MgAuZn2Se4 (space group I-42m, No. 121) was studied in BLYP, where its density of states within about 0.2 eV of the Fermi energy equals 0.726 states/eV per atom.
TeS (space group P63mc) was studied in SCAN+rVV10, where its density of states within about 0.2 eV of the Fermi energy equals 0.358 states/eV per atom, its ⟨vF⟩ equals 2.736 10⁵ m/s and its relative total energy (P1 phase taken as zero) equals 442.9 meV/atom.